the 180° domain wall on (100) in polar orthorhombic (Pca21) ZrO2, with the tetragonal pattern reversed and the polar layers in register, at -3% biaxial strain across the polar axis by LDA on r2SCAN+rVV10 geometries (remark: not checked against measurements) -> DW energy 88.1 mJ/m², barrier for the whole domain wall to move one step, with oxygen crossing the cation plane 68.6 mJ/m²